First-principles data

We ran r2SCAN on TiSi₃C₄ (#156) and found that its lowest ω_opt(Γ) (< 0 if imaginary) is 118.4 cm-1, its average κL at 300 K is 136.0 W/m-K, its phonon thermal conductivity perpendicular to the c-axis at 300 K is 175.7 W/m-K, its lattice thermal conductivity parallel to c (300 K) is 56.39 W/m-K and its orientation-averaged phonon thermal conductivity at 300 K for isotopically pure material is 153.6 W/m-K.

When ReCrB₂ (#38) is calculated with HISS, the mean density of states in a window of roughly ±0.2 eV centred on EF is 0.366 states/eV per atom, the Fermi velocity averaged over the Fermi surface is 6.157 10⁵ m/s, the GH is 224.2 GPa, the VRH-averaged elastic modulus E is 560.8 GPa, the Poisson's ratio νH in the Hill approximation is 0.251 and the speed of sound (longitudinal, polycrystalline) is 7.450 km/s.